Simulation summary

[r²SCAN+rVV10] Ba4In2Te2Se5 (P4/mbm): electric field gradient Vzz at In = -2.80 ×10²¹ V/m², EFG asymmetry parameter η at the In site = 0.94, magnitude of e²qQ/h at the In site = 52.2 MHz, highest zero-field quadrupole resonance frequency of the In nuclei = 8.04 MHz, electric field gradient Vzz at Te = -30.5 ×10²¹ V/m², EFG asymmetry parameter η at the Te site = 0.09
[r2SCAN meta-GGA] tetragonal Ni2CaGeAs (I4mm, No. 107): σ_abs/V for a small spherical nanoparticle in water at λ = 400–700 nm = 19 μm²/μm³, σ_abs/V for a small spherical nanoparticle in water at λ = 700–1350 nm = 10 μm²/μm³
[r2SCAN meta-GGA] Sc2PtZn (Fm-3m): calculated band gap = 0.00 eV
[HSE06 hybrid DFT] rhombohedral NbCu3Se3S (R3m, No. 160): calculated band gap = 2.22 eV
[r2SCAN meta-GGA] Ni5Cu (P-6m2): 3d-projected electron count per Ni site in the occupied bands = 8.8, barycentre of the filled part of the Ni 3d band referenced to the Fermi energy = -2.36 eV, 3d-projected electron count per Cu site in the occupied bands = 9.8, barycentre of the filled part of the Cu 3d band referenced to the Fermi energy = -2.99 eV
[r²SCAN+rVV10] hexagonal Bi2CuY6 (P-62m, No. 189): Fermi-level density of states = 0.61 per eV per atom
[r2SCAN meta-GGA] tetragonal Rh4NiSc5 (P4/mmm, No. 123): λ_dip (reflectance) = 440 nm, reflectance at the dip minimum = 29 %
[r²SCAN+rVV10] tetragonal PN4H8At (P4/nbm, No. 125): calculated direct band gap = 3.76 eV, calculated band gap in the presence of spin-orbit coupling = 3.25 eV, calculated SOC-corrected minimum direct gap = 3.25 eV